Simulation summary

Formula	Symmetry	Theory	C$_{abs}$/V of a small sphere in water (400–700 nm) [μm²/μm³]	C$_{abs}$/V of a small sphere in water (700–1350 nm) [μm²/μm³]
Mo$_9$Se$_{11}$	#176	r2SCAN	9.2	4.6
BaSc4S6	Cmcm	r2SCAN	5.9	19
Y$_4$PtSe$_3$	#139	r2SCAN	16	13
La2Au5Al3	Ibam	r2SCAN	27	4.2